Calculated properties

Compound & Symmetry & Functional & E_form [eV per atom] \\
\hline
BaAgN2 & P4/mmm, tetragonal & SevenNet-l3i5 (machine-learned potential) & 0.60 \\
KMg4P3 & R-3m, rhombohedral & r2SCAN & -0.79 \\
Na3SbSe4 & I-42m, tetragonal & r2SCAN & -0.83 \\
In4AsBi3 & P-43m, cubic & SevenNet-0 (machine-learned potential) & -0.02 \\
ordered Cs0.5K1.5S & P-4m2, tetragonal & MACE-MPA-0 (machine-learned potential) & -1.03 \\
YZrSb & P4/nmm, tetragonal & PET-MAD-S 1.6 (machine-learned potential) & -0.97 \\
L21 ScNi2In & - & PET-OMat-S (machine-learned potential) & -0.44 \\
ordered Hf1.5Zr0.5CN & P-6m2, hexagonal & r2SCAN+rVV10 & -1.49 \\